Simulation summary

Hf4SnS4Se6 (space group No. 156) / rev-vdW-DF2 / calculated band gap: 0.24 eV
ordered Sn0.5Ge0.5Pb4 (space group No. 44) / PET-OMat-S (machine-learned potential) / V/N: 40.6 Å³ per atom
Ba2TaPt4Si3 (space group No. 115) / PBEsol / C33: 169.6 GPa / C44: 56.22 GPa / ν (Hill average): 0.344 / longitudinal sound speed in the polycrystalline material: 4.047 km/s / S-wave velocity of the polycrystalline material: 1.973 km/s / Debye temperature (elastic): 244.8 K
LaPtIn4Ga2 (space group P4/mmm), -3% biaxial strain in the (001) plane / r2SCAN / DOS near EF (about ±0.2 eV): 0.235 states/eV per atom / E_strained − E_unstrained: 15.01 meV atom⁻¹ / avg. in-plane stress (+ = tension): -3.475 GPa